{"formula": "CdGeP2", "sg": "Pna21", "xc": "DFT-r2SCAN", "density [g/cm³]": 4.56, "energy above competing phases [meV/atom]": -15, "cohesive energy [eV/atom]": 3.10, "experimental value": "CdGeP2 (chalcopyrite, I-42d): density = 4.48 g/cm³"}
{"formula": "TlSe-type In0.5Ga0.5Te", "xc": "DFT-r2SCAN", "density [g/cm³]": 5.90, "cohesive energy [eV/atom]": 2.80}
{"formula": "Ni2CoMn3", "sg": "P-3m1", "xc": "DFT-r2SCAN", "density [g/cm³]": 7.78, "energy above competing phases [meV/atom]": -10, "cohesive energy [eV/atom]": 4.25, "states at Fermi level [per eV per atom]": 0.13}
{"formula": "antimony phosphide (SbP)", "sg": "Cmc21", "xc": "r²SCAN+D4", "density [g/cm³]": 5.00, "energy above competing phases [meV/atom]": 87}
{"formula": "GaPt", "sg": "P-62m", "xc": "DFT-r2SCAN", "density [g/cm³]": 12.52, "cohesive energy [eV/atom]": 4.88, "states at Fermi level [per eV per atom]": 0.248}
{"formula": "Mo5WTa6N8", "sg": "Pmm2", "xc": "DFT-r2SCAN", "density [g/cm³]": 13.34, "energy above competing phases [meV/atom]": 75, "cohesive energy [eV/atom]": 6.96, "states at Fermi level [per eV per atom]": 0.27}
{"formula": "Cr4Ti3C7", "sg": "R-3m", "xc": "DFT-PBEsol", "density [g/cm³]": 5.86, "energy above competing phases [meV/atom]": 70, "states at Fermi level [per eV per atom]": 0.39}
{"formula": "V3Tl2O7", "sg": "Cm", "xc": "r²SCAN+U", "density [g/cm³]": 4.94, "energy above competing phases [meV/atom]": 24}
{"formula": "GaMg13O12", "sg": "P4/nmm", "case": "treated as non-magnetic", "xc": "DFT-r2SCAN", "density [g/cm³]": 3.65, "cohesive energy [eV/atom]": 4.99, "states at Fermi level [per eV per atom]": 0.041}
{"formula": "TiMo2", "sg": "P-3m1", "xc": "revTPSS", "density [g/cm³]": 8.58, "states at Fermi level [per eV per atom]": 1.10}
{"formula": "Mn3Ag4O8", "sg": "P41212", "xc": "r²SCAN+U", "density [g/cm³]": 6.71, "energy above competing phases [meV/atom]": -29}
{"formula": "Rh6La3Sb5", "sg": "Pmmn", "xc": "DFT-r2SCAN", "density [g/cm³]": 8.93, "energy above competing phases [meV/atom]": 3, "cohesive energy [eV/atom]": 5.01, "states at Fermi level [per eV per atom]": 0.58}